SrCmVO<sub>4</sub> (Aem2, No. 39) by r2SCAN+U shifted to the HSE06 gap → calculated onset above band gap 0.09 eV, onset of direct absorption at 10 per μm 2.72 eV, direct absorption at 589 nm 0.00 per μm, efficiency of an ideal solar cell 0.5 μm thick by direct absorption 10.8 %
Ba2MgMo4O10(SeO3)4 (P1) by r2SCAN+U → mean Bader charge (Ba) 1.72 e, mean Bader charge (Mg) 1.76 e, mean Bader charge (Mo) 2.71 e, mean Bader charge (Se) 2.10 e, mean Bader charge (O) -1.11 e
TlCdBr<sub>3</sub> (Pnma, No. 62) by r2SCAN+rVV10 → elastic constant (C11) 32.4 GPa, elastic constant (C12) 22.3 GPa, elastic constant (C13) 21.3 GPa, elastic constant (C22) 44.5 GPa, elastic constant (C23) 20.7 GPa, elastic constant (C33) 42.1 GPa
WRu2Ir (Amm2) by r2SCAN → interband ε2 (3 eV) 42, interband ε2 (5 eV) 14